Simulation summary

r2SCAN+rVV10 gives the reaction O-H* + HfCl4 → O-HfCl3* + HCl at a full inhibitor layer of (dimethylamino)dimethyl(3,3,3-trifluoropropyl)silane (bound by SiMe2(C2H4CF3)(NMe2) + H* → SiC5H10F3* + C2H7N; 2.1 per nm²), less one molecule per cell, on amorphous SiO2 with 4.1×10¹⁴ OH/cm² (1.45 nm² periodic slab model) (remark: not checked against measurements; one patch of a glass that a learned potential made; the slab has a lower form) an energy of the transition state with respect to the separated reactants of -0.30 eV, an activation energy from the adsorbed state of 0.62 eV, a transition-state destabilization by the inhibitor (positive if raised), inhibited minus uninhibited surface at their respective best sites of 0.43 eV, a reaction energy with the products still adsorbed, referenced to the separated reactants of -0.63 eV and a ΔE_rxn (separated reactants → separated products) of -0.21 eV.